Relaxed structures from a DFT study of interstitial H near the interface of HfO2/SiO2 on Si(110)

They can include metastable forms and reference structures, such as a clean host or a free molecule. Learned potentials proposed many of the starting structures, and made any amorphous part.

A periodic cell (H5Hf34O130Si122, net moment 1 μB), relaxed in r2SCAN:
291
Lattice="10.8885 0 0 0 11.549 0 -0.6497 0.8591 35.8661" pbc="T T T"
Si 2.375 5.852 0.149
Si 7.999 5.994 0.241
Si 6.689 7.968 0.238
Si 2.526 9.863 0.213
Si 6.734 3.958 0.315
Si 1.158 7.91 0.296
Si 7.881 10.03 0.322
Si 2.558 2.13 0.439
Si 1.205 0.222 0.529
Si 6.476 0.372 0.509
Si 8.077 2.047 0.491
Si 1.081 3.938 0.511
Si 3.898 5.961 2.058
Si 5.321 4.066 2.239
Si 9.311 5.972 2.243
Si 5.28 7.904 2.16
Si 3.867 9.799 2.167
Si 3.903 2.176 2.348
Si 10.7 7.908 2.26
Si 9.306 9.847 2.253
Si 5.156 0.204 2.385
Si 10.74 0.17 2.422
Si 9.41 2.098 2.393
Si 10.673 4.052 2.423
Si 2.571 5.983 4.098
Si 6.593 7.888 4.143
Si 2.541 9.794 4.125
Si 6.616 0.184 4.231
Si 7.948 2.127 4.227
Si 2.523 2.158 4.247
Si 6.62 4.07 4.193
Si 7.973 5.983 4.176
Si 1.165 7.886 4.185
Si 7.968 9.805 4.196
Si 1.222 0.188 4.276
Si 1.183 4.087 4.288
Si 3.928 9.813 6.017
Si 5.265 0.201 6.148
Si 10.667 0.219 6.114
Si 3.92 2.137 6.138
Si 9.321 2.148 6.149
Si 5.276 4.061 6.126
Si 3.901 5.976 6.08
Si 9.315 5.973 6.11
Si 5.266 7.887 6.088
Si 10.688 7.872 6.11
Si 9.335 9.812 6.129
Si 10.704 4.069 6.207
Si 2.359 9.818 7.724
Si 1.16 0.239 7.976
Si 7.978 5.992 8.046
Si 1.162 7.858 8.015
Si 6.595 7.904 8.031
Si 6.619 0.198 8.078
Si 2.576 2.128 8.065
Si 7.992 2.129 8.107
Si 1.209 4.051 8.128
Si 6.631 4.054 8.061
Si 2.581 5.967 8.061
Si 7.973 9.813 8.068
H 3.209 9.866 9.095
Si 9.424 6.004 9.91
Si -0.179 11.722 9.875
Si 3.895 2.144 10.028
Si 9.419 2.127 10.016
Si 5.315 4.037 10.014
Si 3.916 5.941 10.04
Si -0.127 7.933 9.977
Si 5.301 7.858 10.003
Si 9.351 9.821 9.986
Si 5.337 0.257 10.054
Si -0.15 4.08 10.065
Si 4.175 9.841 10.468
Si 6.874 4.03 11.823
Si 8.138 5.987 11.832
Si 6.752 7.859 11.817
Si 1.143 11.74 11.762
Si 2.377 2.18 11.858
Si 1.264 7.876 11.889
Si 6.732 11.81 11.923
Si 8.166 2.092 12.015
Si 2.561 5.946 12.003
Si 8.056 9.829 11.969
Si 1.038 4.08 12.131
Si 2.526 9.854 12.121
Si 5.384 4.101 13.544
Si 5.178 0.455 13.647
Si 3.841 2.345 13.606
Si 5.411 8.002 13.701
Si -0.105 11.724 13.721
Si 4.086 6.011 13.819
Si 9.323 5.997 13.841
Si -0.038 7.788 13.814
Si 4.14 9.93 13.828
Si 9.527 9.693 13.867
Si 9.264 1.919 14.147
Si 10.488 3.999 14.187
O 1.266 11.866 14.686
H 5.838 0.781 14.917
H 8.317 6.218 14.919
O 6.421 8.309 14.962
O 3.285 2.785 15.134
O 5.636 3.952 15.217
O 0.893 7.815 15.208
O 3.51 5.479 15.306
O 8.799 9.339 15.316
O 8.266 1.496 15.421
O 4.014 9.728 15.472
O 0.312 4.24 15.686
Si 4.107 4.032 15.855
Si 7.306 9.232 15.942
O 6.871 10.794 16.089
Si 1.277 11.547 16.259
O 0.46 10.158 16.409
Si 7.627 0.587 16.631
Si 0.968 8.633 16.595
O 2.722 11.374 16.95
O 0.51 1.159 17.018
Si 3.495 9.945 16.959
Si -0.093 4.512 17.217
O 2.462 8.707 17.22
O 4.048 3.922 17.446
O 9.441 5.403 17.361
O 7.202 8.513 17.37
O 6.538 1.408 17.535
O -0.007 8.019 17.701
O 8.794 11.647 17.651
O 1.097 5.26 18.027
O 10.431 3.18 18.053
O 4.562 9.977 18.174
Si 0.482 1.931 18.413
O 7.073 5.888 18.639
Si 8.664 5.766 18.711
O 1.943 2.311 19.02
Si 6.519 1.798 19.119
O 9.001 7.342 19.167
Hf 6.863 7.939 19.193
Si 10.501 8.01 19.25
O 7.323 3.159 19.35
Hf 3.658 3.72 19.361
Hf 9.12 11.134 19.51
Si 1.272 5.557 19.634
O -0.108 1.015 19.651
O 4.784 7.912 19.675
Si 4.241 9.49 19.706
O 5.009 2.062 19.756
O 2.858 5.595 19.875
O 7.714 9.622 19.914
O 7.255 0.606 19.988
O 0.601 6.994 20.02
O 10.389 9.453 19.978
O 9.015 4.993 20.093
O 2.736 9.806 20.146
O 0.598 4.372 20.496
O 5.039 4.78 20.503
Hf 7.014 4.552 20.727
O 5.227 10.102 20.829
O 6.715 6.721 21.016
Hf 1.621 1.471 21.079
O 3.002 2.967 21.15
Hf 4.494 6.637 21.422
O 9.047 11.297 21.547
Hf 6.924 10.769 21.645
O 3.186 12.039 21.799
Hf 10.107 4.663 21.934
Hf 4.597 2.116 21.992
O 3.098 7.968 22.028
O 0.733 11.208 22
O 6.401 3.065 22.062
O 9.555 7.448 22.092
Hf 10.005 9.435 22.242
Hf 2.496 10.004 22.155
O 8.085 5.027 22.535
O 7.818 9.216 22.632
O 5.662 12.024 22.639
O 9.451 2.876 22.69
O 1.02 2.174 22.83
O 3.408 5.575 22.804
Hf 7.745 7.126 22.817
O 0.526 5.551 23.007
O 0.955 8.786 22.956
O 5.616 7.405 23.107
Hf 10.146 0.884 23.23
Hf 1.791 6.983 23.461
O 3.761 2.895 23.735
Hf 7.586 2.912 23.751
O 3.785 10.026 23.773
O 8.231 0.97 23.88
O 9.815 10.5 23.904
O 5.985 4.687 24.446
Hf 4.019 4.836 24.542
Hf 4.886 8.496 24.622
O 6.29 10.135 24.617
Hf 4.969 11.685 24.583
Hf 1.907 2.304 24.747
O 6.054 1.883 24.796
O 8.343 6.728 24.755
O 3.338 7.129 24.84
O 0.184 1.162 25.013
O 3.126 0.773 25.259
O 2.079 4.285 25.274
O 0.69 6.818 25.364
Hf 8.28 10.542 25.396
O 7.965 3.522 25.65
Hf 7.154 5.451 26.014
O 5.869 7.088 26
O 9.716 9.219 26.003
Hf 9.799 7.34 26.122
O 8.867 12.034 26.48
O 4.518 9.244 26.603
O 5.272 11.813 26.64
Hf 6.447 2.35 26.739
O 3.89 5.421 26.652
Hf 1.746 5.684 26.809
O 1.596 2.054 26.886
Hf -0.112 12.073 27.046
O 7.371 9.827 27.058
O 4.396 2.573 27.171
O 8.576 6.146 27.335
Hf 3.253 0.799 27.41
O 6.229 4.282 27.401
O 1.733 10.845 27.373
Hf 4.463 7.346 27.461
O 0.137 4.668 27.563
O 2.45 7.556 27.606
Hf 5.74 10.209 27.925
O -0.119 7.408 27.985
Hf 1.115 9.045 28.253
Hf 4.392 4.181 28.413
O 6.788 1.666 28.531
O -0.437 1.756 28.486
O 2.453 4.562 28.478
O 10.37 10.449 28.454
Hf 1.032 3.046 28.698
O 5.362 8.504 28.944
Hf 9.766 5.671 28.977
O 4.897 6.059 29.028
O 4.293 11.44 29.014
O 2.63 1.837 29.259
O 8.003 11.295 29.622
O 8.245 4.624 29.728
Si 9.467 10.624 29.798
Si 7.291 1.163 29.968
O 0.184 4.336 30.13
O 1.718 8.972 30.067
O 4.682 3.292 30.299
O 9.137 9.151 30.271
Hf 4.096 1.141 30.588
O 8.334 2.189 30.625
O 9.745 6.742 30.644
Hf 5.342 7.208 30.639
O 6.022 0.909 30.928
O -0.52 11.451 30.85
Si 8.16 3.74 31.07
O 7.211 7.495 31.058
Si 8.767 7.892 31.188
O 3.973 8.395 31.366
Si 2.378 8.472 31.477
O 0.401 2.29 31.614
Si 0.038 3.879 31.697
Si 5.177 4.037 31.704
O 4.803 5.582 31.71
O 6.775 3.895 31.881
O 1.786 7.014 31.868
Si -0.26 0.874 32.098
O 9.379 4.075 32.111
O 3.255 11.754 32.091
O 1.092 4.637 32.658
O 9 8.364 32.72
O 1.964 9.48 32.66
O 4.403 3.074 32.788
O 9.245 1.098 32.902
Si 1.275 6.185 33.148
Si 2.244 11.007 33.108
O 0.818 11.755 33.082
O -0.193 6.628 33.632
Si 9.569 7.688 34.051
Si 4.328 3.043 34.419
O 2.259 6.407 34.442
Si 8.935 1.15 34.477
O 2.729 10.944 34.664
O 8.4 6.893 34.838
O 8.11 2.49 34.89
O 2.783 3.058 34.895
O 5.09 4.398 34.913
H 5.13 8.805 34.917
O 8.163 11.326 34.886
O 5.008 1.678 34.986
O 10.236 8.838 34.976
O -0.53 1.271 35.196
H -0.522 4.625 35.244

A periodic cell (H5Hf34O130Si122, net moment 1 μB), relaxed in r2SCAN:
291
Lattice="10.8885 0 0 0 11.549 0 -0.6497 0.8591 35.8661" pbc="T T T"
Si 2.392 5.852 0.16
Si 2.537 9.866 0.243
Si 6.751 3.96 0.328
Si 8.011 5.999 0.256
Si 1.174 7.91 0.308
Si 6.699 7.973 0.251
Si 7.894 10.033 0.33
Si 1.22 0.227 0.546
Si 6.488 0.373 0.516
Si 8.092 2.047 0.504
Si 2.575 2.136 0.453
Si 1.094 3.941 0.523
Si 3.918 5.963 2.07
Si 5.295 7.909 2.177
Si 3.877 9.802 2.221
Si 5.347 4.069 2.256
Si 9.324 5.98 2.258
Si 10.715 7.915 2.27
Si 9.318 9.85 2.261
Si 5.172 0.206 2.395
Si 10.754 0.169 2.437
Si 9.424 2.096 2.407
Si 3.923 2.181 2.36
Si 10.683 4.054 2.434
Si 2.585 5.986 4.103
Si 6.625 0.182 4.243
Si 6.653 4.072 4.21
Si 7.995 5.997 4.199
Si 1.182 7.89 4.194
Si 6.602 7.897 4.16
Si 2.558 9.794 4.2
Si 7.985 9.808 4.207
Si 1.24 0.188 4.289
Si 7.973 2.118 4.25
Si 2.537 2.16 4.255
Si 1.199 4.09 4.294
Si 10.711 0.201 6.14
Si 3.93 2.143 6.145
Si 5.287 4.064 6.123
Si 3.912 5.976 6.083
Si 9.347 5.984 6.13
Si 5.266 7.896 6.103
Si 10.728 7.887 6.128
Si 3.913 9.814 6.139
Si 9.354 9.812 6.14
Si 5.264 0.198 6.159
Si 9.357 2.137 6.17
Si 10.719 4.071 6.211
Si 1.206 0.249 8.011
Si 7.986 5.984 8.043
Si 1.206 7.852 8.04
Si 6.611 7.891 8.027
Si 6.634 0.21 8.068
Si 7.999 2.138 8.104
Si 2.581 2.153 8.067
Si 1.2 4.054 8.14
Si 6.632 4.055 8.057
Si 2.588 5.949 8.06
Si 7.974 9.812 8.064
Si 2.51 9.829 8.181
H 1.477 9.797 9.461
Si 9.4 5.996 9.918
Si 10.692 11.75 9.864
Si 3.895 2.145 10.027
Si 9.394 2.135 10.023
Si 5.312 4.034 10.009
Si 3.918 5.937 10.035
Si -0.142 7.909 9.961
Si 5.266 7.882 9.96
Si 9.358 9.822 9.97
Si 5.292 11.772 9.996
Si -0.168 4.079 10.075
Si 3.962 9.837 10.07
Si 1.127 11.738 11.746
Si 6.849 4.026 11.822
Si 8.091 5.995 11.82
Si 6.712 7.879 11.793
Si 2.365 2.176 11.853
Si 1.25 7.879 11.87
Si 8.044 9.827 11.944
Si 6.682 11.781 11.881
Si 8.115 2.071 11.999
Si 2.546 5.949 11.992
Si 2.537 9.853 11.987
Si 1.029 4.079 12.131
Si 5.363 4.102 13.541
Si 5.154 0.447 13.629
Si 3.823 2.346 13.606
Si 5.385 8.011 13.687
Si -0.118 11.718 13.705
Si 4.066 6.013 13.811
Si 9.296 6.006 13.821
Si -0.057 7.792 13.79
Si 9.503 9.694 13.847
Si 4.102 9.931 13.77
Si 9.237 1.905 14.126
Si 10.456 3.999 14.167
O 1.252 11.855 14.675
H 5.853 0.734 14.885
H 8.306 6.23 14.913
O 6.371 8.328 14.964
O 3.271 2.785 15.136
O 5.621 3.954 15.212
O 0.861 7.816 15.192
O 3.495 5.482 15.302
O 8.768 9.34 15.292
O 8.25 1.48 15.408
O 3.878 9.709 15.4
O 0.275 4.236 15.67
Si 4.093 4.035 15.852
Si 7.284 9.23 15.938
O 6.848 10.789 16.108
Si 1.258 11.542 16.25
O 0.433 10.158 16.402
Si 7.617 0.584 16.629
Si 0.932 8.628 16.581
Si 3.453 9.921 16.921
O 2.701 11.361 16.947
O 0.503 1.163 17.008
Si -0.113 4.51 17.206
O 2.423 8.69 17.215
O 4.038 3.925 17.443
O 9.421 5.398 17.358
O 7.2 8.495 17.359
O 6.532 1.414 17.53
O 8.79 11.648 17.643
O -0.048 8.017 17.684
O 10.422 3.178 18.047
O 1.081 5.259 18.01
O 4.541 9.937 18.121
Si 0.479 1.932 18.405
O 7.06 5.885 18.64
Si 8.651 5.761 18.711
O 1.939 2.314 19.014
Si 6.515 1.802 19.113
O 8.989 7.335 19.173
Hf 6.858 7.937 19.187
Si 10.487 8.008 19.24
O 7.315 3.165 19.345
Hf 3.653 3.719 19.358
Hf 9.122 11.136 19.501
O -0.107 1.014 19.643
Si 1.263 5.556 19.616
O 4.778 7.908 19.668
Si 4.232 9.485 19.67
O 5.006 2.06 19.753
O 2.849 5.59 19.858
O 7.716 9.624 19.892
O 7.259 0.612 19.978
O 0.597 6.995 20
O 10.385 9.451 19.97
O 9.006 4.988 20.092
O 2.733 9.803 20.13
O 0.59 4.375 20.487
O 5.03 4.778 20.506
Hf 7.006 4.552 20.729
O 5.229 10.119 20.771
O 6.709 6.72 21.015
Hf 1.617 1.468 21.075
O 2.999 2.963 21.147
Hf 4.492 6.638 21.418
O 9.041 11.297 21.54
Hf 6.918 10.766 21.619
O 3.183 12.034 21.789
Hf 10.104 4.664 21.93
Hf 4.595 2.11 21.987
O 3.092 7.966 22.02
O 0.729 11.204 21.993
O 6.398 3.06 22.061
O 9.553 7.445 22.09
Hf 2.494 10 22.143
Hf 10 9.434 22.233
O 8.082 5.026 22.536
O 7.805 9.212 22.606
O 5.662 12.014 22.632
O 9.452 2.875 22.684
O 1.021 2.167 22.83
O 3.405 5.576 22.801
Hf 7.741 7.127 22.814
O 0.951 8.784 22.949
O 0.525 5.55 23.002
O 5.611 7.405 23.104
Hf 10.144 0.881 23.23
Hf 1.788 6.983 23.458
O 3.761 2.891 23.731
Hf 7.587 2.914 23.749
O 3.789 10.024 23.761
O 8.237 0.977 23.89
O 9.801 10.493 23.895
O 5.984 4.689 24.445
Hf 4.018 4.834 24.538
Hf 4.884 8.496 24.622
O 6.293 10.131 24.623
Hf 4.975 11.682 24.581
Hf 1.91 2.297 24.746
O 6.054 1.882 24.793
O 8.341 6.739 24.755
O 3.335 7.129 24.838
O 0.189 1.15 25.012
O 3.132 0.769 25.26
O 2.08 4.279 25.273
O 0.688 6.815 25.365
Hf 8.283 10.543 25.404
O 7.965 3.525 25.647
Hf 7.156 5.453 26.013
O 5.868 7.088 26
O 9.728 9.228 26.009
Hf 9.801 7.347 26.124
O 8.871 12.034 26.488
O 3.892 5.419 26.65
O 4.516 9.243 26.603
O 5.279 11.813 26.641
Hf 6.45 2.35 26.738
Hf 1.749 5.68 26.806
O 1.599 2.05 26.887
Hf -0.107 12.069 27.05
O 7.375 9.822 27.063
O 4.4 2.571 27.174
O 8.58 6.146 27.334
Hf 3.258 0.797 27.412
O 6.231 4.283 27.399
O 1.74 10.842 27.378
Hf 4.463 7.343 27.462
O 0.141 4.667 27.565
O 2.45 7.552 27.609
Hf 5.74 10.206 27.924
O -0.119 7.413 27.988
Hf 1.121 9.044 28.262
Hf 4.396 4.18 28.415
O 6.798 1.673 28.531
O -0.43 1.753 28.49
O 2.457 4.559 28.477
O -0.509 10.449 28.466
Hf 1.037 3.044 28.701
O 5.364 8.502 28.944
Hf 9.771 5.674 28.977
O 4.9 6.058 29.029
O 4.3 11.438 29.017
O 2.635 1.834 29.262
O 8.017 11.302 29.625
O 8.251 4.626 29.73
Si 9.477 10.628 29.81
Si 7.3 1.168 29.968
O 0.191 4.338 30.131
O 1.726 8.975 30.077
O 4.685 3.292 30.305
O 9.141 9.158 30.287
Hf 4.103 1.139 30.593
O 8.341 2.192 30.631
O 9.75 6.745 30.646
Hf 5.349 7.209 30.64
O 6.029 0.912 30.926
O -0.508 11.453 30.863
Si 8.168 3.744 31.074
O 7.217 7.498 31.064
Si 8.773 7.893 31.196
O 3.984 8.397 31.37
Si 2.389 8.479 31.488
O 0.413 2.295 31.617
Si 0.048 3.883 31.699
Si 5.184 4.039 31.708
O 4.809 5.584 31.711
O 6.782 3.9 31.883
O 1.795 7.022 31.881
Si -0.244 0.878 32.108
O 9.388 4.079 32.113
O 3.275 11.76 32.11
O 1.102 4.641 32.66
O 9.008 8.359 32.73
O 1.984 9.487 32.674
O 4.414 3.082 32.798
O 9.264 1.105 32.914
Si 2.263 11.013 33.128
O 0.837 11.762 33.092
Si 1.285 6.186 33.157
O -0.183 6.625 33.643
Si 9.582 7.69 34.062
Si 4.342 3.049 34.429
Si 8.953 1.151 34.49
O 2.27 6.406 34.451
O 2.739 10.947 34.69
O 8.128 2.491 34.904
O 2.797 3.064 34.907
O 5.104 4.402 34.927
O 8.415 6.899 34.857
H 5.139 8.807 34.932
O 8.178 11.328 34.894
O 5.021 1.682 34.993
O -0.63 8.84 34.981
O -0.514 1.268 35.211
H -0.505 4.624 35.254

A periodic cell (H5Hf34O130Si122, net moment 1 μB), relaxed in r2SCAN:
291
Lattice="10.8885 0 0 0 11.549 0 -0.6497 0.8591 35.8661" pbc="T T T"
Si 2.417 5.844 0.145
Si 8.035 5.984 0.242
Si 6.731 7.961 0.223
Si 2.558 9.856 0.223
Si 6.771 3.948 0.315
Si 1.195 7.9 0.3
Si 7.924 10.022 0.313
Si 2.599 2.123 0.444
Si 1.242 0.218 0.536
Si 6.516 0.361 0.494
Si 8.114 2.039 0.49
Si 1.123 3.931 0.504
Si 3.946 5.953 2.052
Si 5.326 7.897 2.145
Si 5.372 4.058 2.245
Si 9.351 5.964 2.241
Si 3.908 9.79 2.178
Si 9.346 9.838 2.247
Si 3.952 2.168 2.346
Si 10.74 7.9 2.263
Si 5.2 0.194 2.37
Si 10.777 0.159 2.428
Si 9.451 2.089 2.389
Si 10.714 4.043 2.414
Si 2.615 5.976 4.086
Si 6.636 7.879 4.125
Si 2.586 9.782 4.14
Si 6.659 0.176 4.213
Si 2.567 2.144 4.239
Si 8.004 2.111 4.232
Si 6.676 4.061 4.202
Si 8.028 5.981 4.181
Si 1.209 7.878 4.187
Si 8.011 9.796 4.19
Si 1.267 0.174 4.277
Si 1.236 4.077 4.269
Si 5.3 0.191 6.119
Si 10.743 0.185 6.139
Si 3.95 2.126 6.136
Si 9.399 2.129 6.145
Si 5.307 4.051 6.117
Si 3.931 5.966 6.073
Si 9.393 5.967 6.104
Si 5.301 7.876 6.059
Si 10.761 7.881 6.131
Si 3.957 9.801 6.055
Si 9.382 9.8 6.124
Si 10.76 4.056 6.182
Si 6.684 0.215 8.018
Si 6.657 4.041 8.049
Si 2.59 5.953 8.048
Si 8.034 5.957 8.013
Si 6.667 7.857 7.967
Si 2.588 9.811 7.962
Si 8.002 9.799 8.047
Si 1.238 11.735 8.02
Si 2.586 2.122 8.057
Si 8.046 2.134 8.078
Si 1.218 4.04 8.126
Si 1.24 7.89 8.053
Si 4.112 9.815 9.726
Si 9.426 5.99 9.908
Si 5.317 7.833 9.873
Si -0.17 11.7 9.875
Si 5.335 11.785 9.925
Si 3.892 2.124 10.014
Si 9.419 2.103 10.019
Si 5.305 4.02 9.99
Si 3.916 5.93 10.017
Si -0.121 7.916 9.973
Si 9.354 9.803 9.982
Si -0.153 4.061 10.066
H 3.304 9.812 11.107
Si 6.84 4.015 11.795
Si 8.078 5.99 11.795
Si 6.696 7.877 11.752
Si 1.077 11.754 11.809
Si 2.366 2.163 11.857
Si 1.182 7.82 11.94
Si 6.664 11.745 11.851
Si 8.088 2.05 11.977
Si 2.556 5.941 11.997
Si 8.042 9.808 11.96
Si 1.027 4.068 12.129
Si 2.211 9.832 12.489
Si 5.373 4.083 13.539
Si 5.129 0.423 13.594
Si 3.824 2.336 13.608
Si 5.377 7.996 13.655
Si -0.196 11.763 13.734
Si 4.078 5.994 13.812
Si 9.209 5.965 13.839
Si -0.135 7.729 13.844
Si 9.499 9.69 13.888
Si 4.088 9.909 13.867
Si 9.157 1.92 14.135
Si 10.421 3.988 14.154
O 1.155 0.481 14.705
H 5.882 0.713 14.817
H 8.178 6.114 14.904
O 6.437 8.333 14.869
O 3.28 2.775 15.139
O 5.631 3.937 15.212
O 0.812 7.703 15.23
O 3.509 5.47 15.304
O 8.768 9.365 15.342
O 8.187 1.517 15.436
O 4.117 9.691 15.512
O 0.248 4.23 15.654
Si 4.104 4.022 15.857
Si 7.257 9.238 15.922
O 6.823 10.798 16.102
Si 1.242 11.547 16.23
O 0.477 10.124 16.258
Si 7.571 0.592 16.644
Si 0.947 8.607 16.557
Si 3.482 9.938 16.949
O 2.713 11.363 16.859
O 0.457 1.038 17.128
Si -0.133 4.507 17.191
O 2.444 8.698 17.174
O 7.108 8.493 17.335
O 4.036 3.914 17.448
O 9.403 5.399 17.351
O 6.478 1.405 17.55
O -0.034 8.088 17.705
O 8.742 11.658 17.665
O 10.411 3.164 18.017
O 1.054 5.263 18
O 4.507 9.999 18.198
Si 0.443 1.924 18.446
O 7.04 5.891 18.634
Si 8.632 5.775 18.701
O 1.911 2.309 19.032
Si 6.479 1.803 19.13
O 8.965 7.357 19.141
Hf 6.821 7.944 19.177
Si 10.464 8.03 19.247
O 7.291 3.162 19.35
Hf 3.625 3.728 19.364
Hf 9.081 11.154 19.524
Si 1.232 5.56 19.608
O -0.167 1.06 19.711
O 4.746 7.92 19.677
Si 4.194 9.494 19.722
O 4.974 2.069 19.771
O 2.818 5.596 19.852
O 7.663 9.633 19.894
O 7.216 0.614 20.003
O 0.561 6.997 19.997
O 10.344 9.464 19.993
O 8.984 5.007 20.085
O 2.686 9.807 20.159
O 0.56 4.376 20.476
O 5.007 4.794 20.499
Hf 6.984 4.562 20.721
O 5.174 10.102 20.853
O 6.688 6.732 21.012
Hf 1.593 1.485 21.098
O 2.976 2.98 21.159
Hf 4.477 6.649 21.43
Hf 6.885 10.762 21.645
O 9.005 11.297 21.56
O 3.159 12.048 21.816
Hf 10.083 4.672 21.925
Hf 4.573 2.125 21.997
O 3.078 7.977 22.038
O 0.706 11.217 22.015
O 6.372 3.079 22.064
O 9.535 7.449 22.088
Hf 9.978 9.441 22.248
Hf 2.471 10.014 22.17
O 8.062 5.033 22.528
O 7.792 9.211 22.621
O 5.646 12.034 22.643
O 9.429 2.884 22.684
O 0.997 2.19 22.846
O 3.39 5.582 22.804
Hf 7.725 7.128 22.814
O 0.509 5.556 22.995
O 0.931 8.79 22.963
O 5.597 7.409 23.11
Hf 10.123 0.894 23.241
Hf 1.772 6.986 23.462
O 3.743 2.906 23.741
Hf 7.565 2.926 23.75
O 3.768 10.034 23.784
O 8.218 0.99 23.904
O 9.785 10.506 23.909
O 5.973 4.698 24.449
Hf 4.006 4.848 24.545
Hf 4.869 8.504 24.627
O 6.279 10.141 24.619
Hf 4.958 11.694 24.587
O 6.036 1.896 24.802
Hf 1.895 2.313 24.755
O 8.333 6.735 24.754
O 3.325 7.131 24.841
O 0.174 1.163 25.021
O 3.118 0.784 25.266
O 2.068 4.295 25.28
O 0.679 6.821 25.364
Hf 8.268 10.554 25.411
O 7.955 3.533 25.648
Hf 7.146 5.459 26.017
O 5.861 7.096 26.003
O 9.705 9.228 26.009
Hf 9.79 7.349 26.123
O 8.861 12.042 26.495
O 4.507 9.248 26.608
O 5.265 11.818 26.643
Hf 6.446 2.356 26.743
O 3.885 5.427 26.656
Hf 1.738 5.692 26.814
O 1.591 2.061 26.893
O 7.363 9.834 27.07
Hf -0.116 12.079 27.053
O 4.396 2.577 27.181
O 8.57 6.154 27.337
Hf 3.249 0.808 27.416
O 6.227 4.288 27.407
O 1.734 10.85 27.378
Hf 4.459 7.348 27.467
O 0.132 4.671 27.567
O 2.447 7.561 27.608
Hf 5.727 10.214 27.929
O -0.119 7.413 27.983
Hf 1.117 9.051 28.257
Hf 4.388 4.188 28.417
O 6.801 1.661 28.529
O -0.436 1.76 28.496
O 2.449 4.57 28.482
O -0.515 10.452 28.458
Hf 1.031 3.051 28.707
O 5.36 8.508 28.947
Hf 9.766 5.679 28.978
O 4.897 6.065 29.034
O 4.294 11.448 29.02
O 2.634 1.847 29.265
O 8.022 11.301 29.641
O 8.25 4.631 29.734
Si 9.485 10.632 29.811
Si 7.304 1.169 29.969
O 0.188 4.35 30.131
O 1.732 8.98 30.068
O 4.695 3.302 30.3
O 9.165 9.16 30.291
Hf 4.107 1.151 30.593
O 8.344 2.197 30.628
O 9.751 6.746 30.648
Hf 5.354 7.216 30.642
O 6.032 0.918 30.927
O -0.487 11.457 30.851
Si 8.173 3.746 31.077
O 7.221 7.514 31.059
Si 8.78 7.898 31.197
O 3.99 8.408 31.37
Si 2.394 8.481 31.477
O 0.425 2.301 31.601
Si 0.054 3.888 31.696
Si 5.193 4.044 31.706
O 4.818 5.59 31.716
O 6.79 3.903 31.889
O 1.81 7.018 31.863
Si -0.226 0.883 32.096
O 9.395 4.078 32.115
O 3.284 11.753 32.097
O 1.116 4.64 32.653
O 9.014 8.359 32.733
O 1.976 9.486 32.662
O 4.421 3.076 32.785
O 9.282 1.108 32.902
Si 1.305 6.186 33.144
Si 2.271 11.009 33.114
O 0.853 11.772 33.084
O -0.16 6.63 33.629
Si 9.599 7.683 34.056
Si 4.362 3.035 34.417
O 2.294 6.405 34.434
Si 8.976 1.15 34.478
O 2.757 10.939 34.67
O 8.441 6.874 34.844
O 8.148 2.488 34.889
O 2.819 3.044 34.897
O 5.123 4.389 34.916
H 5.178 8.797 34.898
O 8.209 11.322 34.88
O 5.05 1.67 34.97
O -0.621 8.831 34.983
O -0.492 1.272 35.202
H -0.473 4.615 35.232
